Simulation summary

| formula | space group | case | functional | remark | specific surface energy [J m⁻²] |
|---|---|---|---|---|---|
| CoNi₅ | P4/mmm | (110) slab, d_slab = 6.9 Å | DFT (LDA) | doubtful: it includes the strain energy of another functional's geometry | 2.89 |